Zr11Ge5O32 [P-4], (110) surface
functional: r2SCAN meta-GGA
E_surf: 1.6 J/m²